DFT results

r²SCAN+U run on Sr2Co2O5 in Cm finished: hole mass (along b) = 2.0 m_e, hole mass (at 4° from the normal to the bc plane) = 2.8 m_e, hole mass (at 4° from c) = 9.0 m_e